Calculated properties

1. triclinic Be2AlGaSi2N6 in P1: DFT-r2SCAN mean nearest-neighbour (NN) distance of gallium for a coordination number of 4 1.928 Å
2. monoclinic In2AlGaS4 in C2: DFT-PBEsol (remark: doubtful) mean nearest-neighbour (NN) distance of gallium for a coordination number of 4 2.313 Å